Formula	Symmetry	Case	Theory	Remark	Result
SnRbCsCl<sub>6</sub>	#216	-	SevenNet-0 (machine-learned potential)	-	E<sub>f</sub> -1.6 eV atom⁻¹
ordered Sn<sub>0.25</sub>Si<sub>0.75</sub>	#156	-	PW91	doubtful: it includes the strain energy of another functional's geometry	E<sub>f</sub> 0.1 eV atom⁻¹
TaWMo	Amm2	(010) surface, 6.8 Å film	EAM (force field)	-	surface energy 2.3 J/m²
Sr2CrO4Cl	Pbcm	neutral O vacancy (site 2 of 2), 32-atom cell, from the pure elements	r2SCAN+rVV10	doubtful: it includes the strain energy of another functional's geometry	formation energy 4.5 eV
MnBe<sub>3</sub>	#221	(111) slab, 5.6 Å film	r²SCAN	-	density of electronic states g(E) within roughly 0.2 eV on either side of the Fermi level 0.491 states/eV per atom; spin polarization near the Fermi level -31.06 %; maximum spin magnetic moment on a single atom 2.232 Bohr magnetons
PtW	#123	(110) slab, 11.6 Å film	r²SCAN	doubtful: it includes the strain energy of another functional's geometry	surface energy 2.9 J/m²
PbSbO2Br	I4mm	(100) surface, 5.9 Å film	MACE-MPA-0 (machine-learned potential)	-	surface energy 0.4 J/m²
L12 Co<sub>3</sub>Ta	#221	(111) slab, 6.2 Å film	GGA-PBE	-	density of electronic states g(E) within roughly 0.2 eV on either side of the Fermi level 1.700 states/eV per atom
antifluorite K<sub>2</sub>S	-	(111) slab, 17.0 Å film	MACE-MPA-0 (machine-learned potential)	-	surface energy 0.2 J/m²
Ge<sub>4</sub>H	-	two-dimensional crystal, with F for the outermost H	optB88-vdW	doubtful: so small a gap may close between the k-points	calculated bandgap 0.0 eV
ordered HfSi<sub>0.5</sub>Sn<sub>0.5</sub>	#11	(010) slab, 5.9 Å film	GGA-PBE	doubtful: it includes the strain energy of another functional's geometry	surface energy 1.3 J/m²
TiTaAl2	C2/m	-	r²SCAN	-	lattice parameter a 11.91 Å; cell length b 3.996 Å; unit-cell parameter c 9.103 Å